First-principles data

AMSET without the carriers' screening of phonons (r2SCAN's bands fitted to HSE06's, with spin-orbit coupling) gives MgCd2ZnSe4 (space group I-4) a fraction of electron scattering due to polar phonons in the pure crystal at 900 K of 96 %, an AMSET n-type PF_best/PF_worst at 900 K and the optimal doping for the best axis of 1.0, an AMSET-calculated best-axis power factor (PF) at 900 K, maximized over electron concentration of 4.4 μW/(cm K²), an electron conductivity σ$_n$ at 900 K (10¹⁹ electrons/cm³, AMSET) of 87 S/cm and an AMSET-calculated mobility at 900 K for an electron concentration of 10¹⁹ cm⁻³ of 55 cm2/V·s.

DFT-r2SCAN gives PuNiC$_2$ (space group Amm2) a maximum atomic magnetic moment μ$_{max}$ of 4.69 μB, a saturation magnetisation μ_0M_s of 0.00 T, a modulus of the electron spin polarization P(E$_F$) of 0.00 % and a ferromagnetic stabilization energy relative to the lowest competing magnetic order of -20 meV per magnetic atom.

DFT-r2SCAN predicts that MgPd$_6$Ga(221) surface (space group Cmmm) has an electron work function of 4.74 eV.

Boltzmann equation in r2SCAN+U gives BaV$_3$O$_8$ (space group P2$_1$/m) a κ$_C$/(κ$_P$ + κ$_C$) at T = 300 K (r2SCAN+U phonon BTE) of 45.68 % and a r2SCAN+U BTE mode-averaged phonon linewidth normalized by frequency at 300 K of 7.68 %.

r2SCAN+rVV10 gives ScAsS(100) surface (space group Pnma) an ionisation energy of 5.84 eV.

r2SCAN+rVV10 gives RbIn$_2$As$_2$ (space group P6$_3$/mmc) a bulk modulus B of 38 GPa.

DFT-r2SCAN predicts that Ti$_2$NbO$_6$ (space group P-31m) has a magnetization M of 0.11 μB/atom.

DFT-r2SCAN predicts that Y$_4$GaGe$_3$ (space group Pmm2) has a bulk modulus B of 83 GPa.

DFT-HSE06 predicts that Tl$_6$WO$_{12}$ (space group R-3) has a volume of 13.5 Å3/atom.

r2SCAN+rVV10 predicts that AgMg$_2$InSe$_4$(100) surface (space group Cm) (remark: may be polar) has a surface energy per unit area of 0.56 J m⁻².

DFT-r2SCAN predicts that Mg$_3$Pd$_4$Bi (space group R-3m) has an intermediate principal plasma energy normalized to the largest of 1, a flat-surface solar absorptance of 35 %, a visible light transmittance of a film 10 nm thick of 37 %, a localized surface plasmon resonance quality factor −ε$_1$/ε$_2$ at 633 nm of 0.73, a spectral reflectance at 633 nm of 63 % and a variation of reflectance R with polarisation at 633 nm of 0 points.

Boltzmann equation in r2SCAN+U predicts that cubic strontium manganite (remark: without scattering by spins) has a κ$_{lat}$ anisotropy ratio (max/min) at 300 K from BTE calculations using r2SCAN with a Hubbard U correction of 1.00, a lowest directional κ$_L$ at 300 K (r2SCAN+U, phonon BTE) of 8.24 W/mK and a κ$_l$,avg at T = 300 K from r²SCAN+U of 8.20 W/mK.

DFT-r2SCAN predicts that Fe$_6$CoAl (space group R-3m) has a calculated density of 7.42 g/cm^3, an energy relative to competing phases of 31 meV per atom, a cohesive energy E$_c$ of 4.67 eV atom⁻¹ and an electronic density of states at the Fermi level N(E$_F$) of 0.46 per eV per atom.

r2SCAN+U predicts that HoCrO4Br (space group P-1) (temperature: 300) has a phonon thermal conductivity κ$_{ph}$ in the direction where it is highest, from the Boltzmann equation with r2SCAN+U at 300 K of 2.50 W/mK, an average κ$_L$ at 300 K without isotope scattering (r2SCAN+U, phonon BTE) of 2.20 W/mK, a r2SCAN+U BTE 4ph share of heat-carrying phonon scattering at T = 300 K of 12.8 %, a phonon mean free path at 50% cumulative lattice thermal conductivity at 300 K (BTE, r2SCAN+U) of 18.5 nm, an a-axis lattice thermal conductivity κ$_{lat}$ at 300 K (r2SCAN+U, phonon BTE) of 1.94 W/mK and a κ$_{lat}$,b (300 K, BTE, r²SCAN+U) of 2.50 W/mK.

r2SCAN with independent particles and HSE06's gap, where absorption reaches 1 per μm gives LiCu$_5$I$_6$ (space group P3m1) an E(α = 1 μm⁻¹) of 3.20 eV.

DFT-HSE06 predicts that Cu2CdSiSeS3 (space group Cm) has a calculated smallest direct gap of 2.13 eV and a calculated band-gap energy (incl. SOC) of 2.11 eV.

rev-vdW-DF2 predicts that SrO$_3$ (space group Aea2) has a volume of 14.3 Å3/atom.

DFT-r2SCAN gives Rh$_2$ZnH$_2$ (space group I4/mmm) an E$_f$ of -0.18 eV atom⁻¹.

revTPSS gives ZrCu4Si2 (space group P42/mnm) an E$_f$ of -0.44 eV atom⁻¹.

r2SCAN+rVV10 predicts that ordered ZnGe$_{0.5}$Si$_{0.5}$P$_2$ (space group I-4) has an E$_f$ of -0.34 eV atom⁻¹.

DFT-r2SCAN predicts that K$_3$BAs$_2$ (space group C2/c) (temperature: 100) has a max. principal κ$_L$ (100 K, BTE, r2SCAN) of 2.56 W/mK, an average LTC at 100 K excluding isotope scattering, from r2SCAN Boltzmann transport calculations of 2.06 W/mK, a 4ph scattering rate Γ$_{4ph}$ normalised by the total rate for heat-carrying modes at 100 K (BTE with r2SCAN force constants) of 8.2 %, a r2SCAN BTE mean free path Λ$_{50}$ at 50% thermal conductivity accumulation at 100 K of 43.6 nm, an a-axis lattice thermal conductivity at 100 K (r2SCAN, phonon BTE) of 2.28 W/mK and a r2SCAN lattice thermal conductivity κ$_L$ in the b direction at 100 K from the phonon Boltzmann equation of 1.59 W/mK.

a model fitted to full electron-phonon transport (PBEsol, on bands fitted to HSE06's) gives AgHgCdAlS4 (space group I-4) (carriers: electrons) a maximum n-type power factor (direction-averaged, from a model fitted to full matrix elements) of 3.9 μW/(cm K²).

DFT-r2SCAN predicts that Zr$_4$NiZn (space group I422) has an intraband plasma energy at the r2SCAN level of 3.35 eV, a 300 K resistivity of 8-nm-wide square nanowires calculated with the r²SCAN functional of 102.2 micro-ohm cm, a r2SCAN electron-phonon resistivity at 77 K in the Ziman approximation of 24.96 micro-ohm cm, a Drude momentum relaxation time at T = 300 K calculated with r²SCAN of 3.5 fs, a temperature coefficient of resistivity (TCR) due to electron-phonon scattering at 300 K, calculated with r2SCAN of 0.347 % per K and a resistivity anisotropy ρ$_{max}$/ρ$_{min}$ (r2SCAN) of 1.55.

derived from AMSET without the carriers' screening of phonons (r2SCAN's bands fitted to HSE06's, with spin-orbit coupling), and from the phonons' Boltzmann equation (r2SCAN+rVV10) predicts that Al$_4$SiC$_4$ (space group Pnma) (temperature: 900, bands: hse06, carriers: holes, doping: 19) has a peak p-type ZT at 900 K with the lattice thermal conductivity scaled from 300 K of 0.143.